Computed values

crystal  symmetry  system  theory  remark  surface energy γ [J/m²]  expt.
Al3Ga2PtSc3(10-10) surface  P-62m, no. 189  film thickness 11.5 Å  MACE-MPA-0 (machine-learned potential)  -  1.4  -
V5TaC6(010) surface  C2/m, no. 12  film thickness 4.4 Å  HSE06  doubtful: it includes the strain energy of another functional's geometry  3.4  -
CdCa2O3(10-10) surface  P-3m1, no. 164  film thickness 5.9 Å  HSEsol  doubtful: it includes the strain energy of another functional's geometry  1.5  -
Mo6Ta2Ti(11-20) surface  P-31m, no. 162  film thickness 7.7 Å  PBEsol  -  3.2  -
C54 Al2Ru(100) surface  -  film thickness 5.9 Å  HSE06  doubtful: it includes the strain energy of another functional's geometry  2.6  -
Pt2Pd  I4/mmm  (110) surface, 5.9 Å film  r2SCAN  -  2.0  -
Sn3CuNi3(010) surface  Cm, no. 8  film thickness 4.0 Å  PBEsol  -  1.2  -
Al2Si2O7(010) surface  P21/c, no. 14  film thickness 4.7 Å  r2SCAN  -  1.0  -
CoNi2Ga3  P4/mmm  (101) surface, 10.7 Å film  optPBE-vdW  doubtful: it includes the strain energy of another functional's geometry  1.6  -
ordered Cd0.8Hg0.2S0.8Te0.2(010) surface  Imm2, no. 44  film thickness 8.5 Å  LDA  doubtful: it includes the strain energy of another functional's geometry  0.5  -
Zn2Y3Si4(110) surface  C2/m, no. 12  film thickness 11.3 Å  optB88-vdW  doubtful: it includes the strain energy of another functional's geometry  1.3  -
ordered Zr0.5Ti1.5VC3(100) surface  C2/m, no. 12  film thickness 13.7 Å  BLYP  doubtful: it includes the strain energy of another functional's geometry  3.0  -
SrMgAgZn  R3m  (11-20) surface, 4.7 Å film  PBEsol  -  0.7  -
Hf2Ru  P4/mmm  (110) surface, 4.5 Å film  PET-MAD-S 1.6 (machine-learned potential)  -  2.0  -
ordered W0.4Mo0.6(110) surface  I4/mmm, no. 139  film thickness 4.4 Å  r2SCAN+SOC  -  3.1  -
CaAg2TeSe4  Imma  (110) surface, 11.3 Å film  PBEsol  -  0.3  -
bismuth dioxide (BiO2)  C2/c, no. 15  (001) slab, film thickness 11.9 Å  PBEsol+D3(BJ)  doubtful: it includes the strain energy of another functional's geometry  1.5  -
ordered RbMg0.5Cd0.5F3(110) surface  Fm-3m, no. 225  film thickness 6.0 Å  SevenNet-l3i5 (machine-learned potential)  -  0.7  -
SnNb(001) surface  Cmcm, no. 63  film thickness 11.1 Å  MS-PBEl  doubtful: it includes the strain energy of another functional's geometry  2.0  -
Sn2Pb3Se4Te(11-20) surface  R3m, no. 160  film thickness 8.6 Å  r2SCAN+rVV10  doubtful: it includes the strain energy of another functional's geometry  0.4  -
Ag2PtY(100) surface  I4/mmm, no. 139  film thickness 4.0 Å  PBEsol  -  1.4  -
HfO2  P42/nmc  (100) surface, 5.3 Å film  PBEsol  doubtful: the cell's symmetry or starting geometry may have kept it from a lower structure  1.9  -
Au4Er(101) surface  I4/m, no. 87  film thickness 3.5 Å  PET-OMat-S (machine-learned potential)  -  1.0  -
CuIrHfSc(110) surface  F-43m, no. 216  film thickness 6.8 Å  vdW-DF-cx  doubtful: it includes the strain energy of another functional's geometry  2.0  -
MgLaAg2  P63/mmc  (10-10) surface, 8.3 Å film  r2SCAN  -  1.1  -
CoNi3  Imm2  (100) surface, 7.3 Å film  LDA  doubtful: it includes the strain energy of another functional's geometry  3.5  -
TaCo6Al5  Cmmm  (010) surface, 18.3 Å film  HSE06  doubtful: it includes the strain energy of another functional's geometry  2.0  -
Hf4C3  R-3m  (11-20) surface, 4.9 Å film  r2SCAN  -  3.2  -
Zn3Au2(100) surface  Fdd2, no. 43  film thickness 4.6 Å  SG4  doubtful: it includes the strain energy of another functional's geometry  0.9  -
Mo2Ti(10-11) surface  P-3m1, no. 164  film thickness 8.9 Å  r2SCAN+rVV10+SOC  doubtful: it includes the strain energy of another functional's geometry  3.1  -
Zn2MgSe2Te(100) surface  Imm2, no. 44  film thickness 6.2 Å  HSE06  -  0.3  -
aluminum oxide (Al2O3)  P21/c, no. 14  (010) slab, film thickness 12.0 Å  rVV10  doubtful: it includes the strain energy of another functional's geometry  1.5  Al2O3 (phase not stated): mean surface energy 0.905 J/m² (face)